Calculated properties

[DD-PBE0 on HSE06 geometries] α-quartz SiO2 in P3221, Ga on Si's site next to N on O's site, charge -1, spin 1/2, about C1 symmetry, nucleus: O with 1 Si at 1.58 Å and 1 Ga at 1.81 Å, 2.98 Å from the atom with the most spin: ¹⁷O Fermi contact term = -0.69 MHz, anisotropic part b of the ¹⁷O hyperfine interaction (A∥ = a_iso + 2b) = -1.12 MHz, e²qQ/h for ¹⁷O = -4.43 MHz, atomic spin population (Voronoi partitioning) = 0.004 electrons
[B2GP-PLYP-D3(BJ)//ωB97X-D3(BJ)] gas-phase dissociation Mo(NtBu)2Me2 → Mo(NtBu)2Me + CH3 (remark: not checked against measurements): energy required to break the bond at T = 0 K = 3.07 eV
[LAK on r2SCAN geometries] amorphous Ga-Zn oxide (Ga:Zn = 1:1), Ga atom (bonded to 5 O; 3.25 Å from the defect) at interstitial H (charge -1; as H on metal; nearest metals Zn at 1.7 Å, Zn at 1.8 Å, Ga at 2.5 Å, Zn at 3.1 Å and Ga at 3.3 Å) (remark: such values missed their lab check; a learned potential made the glass; usually not the lowest form at this charge): C_Q(⁷¹Ga) = -13.2 MHz
[rev-vdW-DF2] zirconium monochloride in R-3m (remark: not checked against measurements; its phonons are doubtful): free energy of formation at 200 °C from solid zirconium and Cl2 gas at 1 bar, with harmonic phonons = -1.208 eV/atom, free energy of formation at 300 °C from solid zirconium and Cl2 gas at 1 bar, with harmonic phonons = -1.164 eV/atom, free energy of formation at 400 °C from solid zirconium and Cl2 gas at 1 bar, with harmonic phonons = -1.119 eV/atom
[PBEsol] titanium carbide in Fm-3m, random substitution of titanium by silicon, 12% of Ti sites, equivalent to 5.8 per 100 total lattice sites: crystallographic density D_x = 4.90 g/cm³, volume change relative to the perfect crystal with the same number of lattice sites (uncertainty at least 0.5 percentage points) = -1.7 %
[optB88-vdW//rev-vdW-DF2] HEtCp molecule adsorbed on the (0001) surface of cobalt, EtCpH: 1-ethylcyclopentadiene (remark: the same calculation in rev-vdW-DF2 missed its lab check): surface binding energy of the adsorbate, E_b (negative if bound) = -1.65 eV, reaction energy of formation from gaseous CH4 and gaseous H2 = 5.43 eV
[HSE06-D3(BJ)//r2SCAN+rVV10] bulk Ga2O3 in C2/m, etch reaction 1/2 Ga2O3(s) + 3 HCl(g) + pyridine(g) → GaCl3(py)(g) + 1.5 H2O(g) (py = pyridine) (remark: only r2SCAN+rVV10 has a lab check's verdict): overall reaction energy per removed atom = -1.65 eV
[RPBE//rev-vdW-DF2] OH adlayer on the Al-terminated RuAl (100) facet, simulation cell of 1.07 nm² in the surface plane (remark: not checked against measurements; the surface itself rearranges): mean energy of formation per adsorbate from H2O(g) and H2(g) at 9.3 per nm² = -1.04 eV, mean energy of formation per adsorbate from H2O(g) and H2(g) at 11.2 per nm² = -0.99 eV, mean energy of formation per adsorbate from H2O(g) and H2(g) at 13.0 per nm² = -0.82 eV, mean energy of formation per adsorbate from H2O(g) and H2(g) at 19.5 per nm² = -0.31 eV
[RPBE//rev-vdW-DF2] NHNH/ε-TaN(10-11) (N-terminated surface) (remark: the same calculation in rev-vdW-DF2 missed its lab check): surface binding energy of the adsorbate, E_b (negative if bound) = -3.59 eV, reaction energy of formation from gaseous NH3 and gaseous H2 = -0.34 eV
[PBE0-D3(BJ)//ωB97X-D3(BJ)] the gas-phase dissociative ionization e⁻ + SiCl3(NEtMe) → SiCl2(NEtMe)⁺ + Cl + 2 e⁻ (remark: not checked against measurements): thermochemical reaction threshold ΔE(0 K) = 11.27 eV
[r2SCAN+rVV10] freestanding (-111)-oriented monoclinic HfO2 (P21/c) thin film with a thickness of 2 cation layers, after in-plane lattice relaxation, areas referred to the as-cut slab, bare surfaces (remark: not checked against measurements): cation layer 1 effective coordination number (layers numbered from the surface, mean of top and bottom) = 6.0
[LAK on r2SCAN geometries] rhombohedral (R3m) InGaZnO4 in which 6.25% of the Zn is replaced by Ti ([Ti] = 7.7×10²⁰ cm⁻³), Ga and Zn ordered into separate layers, periodic impurities in the neutral charge state, lattice vectors from r2SCAN before doping, SOC off (remark: not checked against measurements): Fermi level relative to the conduction band minimum in the rigid-band model of the undoped host with the same number of electrons = 1.387 eV, D(E_F) for rigid bands of the pure host at matched electron density = 2.2e+21 per eV per cm³